Simulation summary

Q: What does DFT-HSE06 give for InAlAs2 (indium aluminum arsenide) [Pna21, #33]?
A: The computed least direct gap is 1.60 eV, the density is 4.75 g/cm³ and the energy above competing phases is 7 meV/atom.